DFT results

With r²SCAN, we obtain for interstitial O at the Si core of the basal 90° Shockley partial in SiC [P63mc] (4H polytype, Burgers vector 1/3⟨1-100⟩, line along ⟨11-20⟩, glide plane (0001), core structure: glide set, with the single-period reconstruction, one defect per 12.3 Å of line) (remark: this method missed its lab check in Si; the clean core has a lower form, which was corrected for) a binding energy to the dislocation (positive if they attract, Fermi level 0.51 eV above the valence band) of 3.79 eV and a binding energy to the dislocation (positive if they attract, Fermi level 2.07 eV above the valence band) of 3.65 eV. Calculations on As on C's site next to N on C's site in C [Fd-3m] (charge +1, spin 1/2, about Cs symmetry, nucleus: C with 4 C at 1.53 to 1.54 Å, 3.71 Å from the atom with the most spin, mean of 2 alike) with HSE yield an isotropic ¹³C hyperfine coupling a of 12.7 MHz, an axial ¹³C hyperfine coupling b (A∥ = a + 2b) of 1.31 MHz, a net spin on the atom (in its Voronoi cell) of 0.010 electrons, a net s spin on the atom (in its PAW sphere) of 0.002 electrons and a net p spin on the atom (in its PAW sphere) of 0.005 electrons. With B2GP-PLYP-D3(BJ)//ωB97X-D3(BJ), we obtain for the gas-phase dissociative electron attachment e⁻ + LaCp2(SH) → LaCp2⁻ + SH (remark: not checked against measurements; a ground state's spin is unsure) a thermochemical threshold energy at 0 K of 3.67 eV. With PBEsol on rescaled r2SCAN geometries, we obtain for F trapped at a vacancy of B in hafnium diboride (HfB2) [P6/mmm] (remark: not checked against measurements) a log10 of the vacancies per host atom needed to trap half of the F (100 °C) of -44.4, a log10 of the vacancies per host atom needed to trap half of the F (400 °C) of -24.8 and a log10 of the vacancies per host atom needed to trap half of the F (800 °C) of -15.7. Calculations on BaTiO3 (perovskite, 8 f.u. cell, 2 Ca in place of Ba, 2 Zr in place of Ti) (one quasi-random cell, stress-free, space group Cm, pseudocubic axes a ≤ b ≤ c) with GGA-PBEsol (remark: the same calculation in r2SCAN+rVV10 missed its lab check; the cell is polar, so this may be a frozen ferroelectric's response; its symmetry isn't settled) yield a soft-mode frequency along a of 137 cm-1, a soft-mode frequency along b of 137 cm-1, a soft-mode frequency along c of 144 cm-1, a soft-mode share of the ionic permittivity along a of 0.12, a soft-mode share of the ionic permittivity along b of 0.12 and a soft-mode share of the ionic permittivity along c of 0.13. With r2SCAN+rVV10, we obtain for the reaction O-GeCl3* + H2O → O-GeCl2(OH)* + HCl (co-reactant's ligand exchange; following O-H* + GeCl4 → O-GeCl3* + HCl; the grafted Ge is bonded to one O of the surface) on hydroxylated α-cristobalite SiO2(101) (single silanols, 4.9 OH/nm²) (1.63 nm² cell) a highest occupied level of the slab (after the step, with any gaseous product gone, relative to vacuum) of -8.16 eV, a lowest unoccupied level of the slab (after the step, with any gaseous product gone, relative to vacuum) of -2.63 eV and a change in the cell's outward dipole (after the step, with any gaseous product gone, from the surface before the step) of -0.08 e Å. With HSE, we obtain for the titanium interstitial (Ti(i)) in sphalerite (zinc sulphide) (remark: a lower state may be missing; a charge may not be stable; a further charge may be stable; this method missed its lab check) a highest stable charge of 4 e. With rev-vdW-DF2//r2SCAN+rVV10, we obtain for the etch step CHF3(g) → CHF2 (on 2 Ru) + F (on 1 Ru) (CHF3 breaking its C-F bond) on bare Ru(0001) surface (1.01 nm² cell) (remark: not checked against measurements) an adsorption energy before reaction (negative if bound) of -0.14 eV and a reaction energy (from the separated reactants to the product) of -0.54 eV.